{"compound": "Mo2CrW3N6", "space_group": "#146", "method": "PBEsol", "remark": "doubtful: the cell and its end members may not have kept one structure", "mixing energy relative to WMoN2 and WCrN2 in the R3 structure [meV atom⁻¹]": 6.571}